Computed values

1. 12.5% Ce-substituted monoclinic ZrO2, P21/c, with dopant layers occupying successive neighbouring cation planes perpendicular to c of the polar phase, Zr28Ce4O64 cell at its equilibrium lattice parameters: hybrid DFT (HSE06) (remark: not checked against measurements) computed electronic band gap (counting any defect levels) 4.08 eV
2. wurtzite Al0.75Sc0.25N with In on 2.08% of the cation sites, stress-free, one quasi-random Al35Sc12InN48 cell, lowest unconstrained path found for polarization reversal in 48 formula units: HSE06 on r²SCAN+rVV10 geometries computed electronic band gap (at the transition state) 4.22 eV